DFT results

Ni2Ga2Ge [P-3m1] by r2SCAN meta-GGA => magnetization M 0.0 Bohr magnetons per atom